[r²SCAN] Al at the Σ3 (112)[1-10] coherent twin boundary in bcc Mo, substituting for Mo, 8.22 solute atoms per nm² (remark: the solute's site lies off the boundary plane): shortest Al–Mo interatomic distance = 2.67 Å, nearest-neighbor Al-Al distance (shortest) = 2.73 Å, q_Bader(Al solute) = 0.98 e, GB expansion along the plane normal, referenced to the clean GB = -0.07 Å